| crystal | system | functional | remark | ⁷¹Ga quadrupole coupling constant (C_Q) [MHz] |
|---|---|---|---|---|
| InGaZnO₄ with an amorphous structure | Ga atom (bonded to 4 O at 1.80 to 1.85 Å) (the lower in coupling of 2 such), defect-free, quenched sample 5 | LAK on r2SCAN geometries | such values missed their lab check; a learned potential made the glass | 11.6 |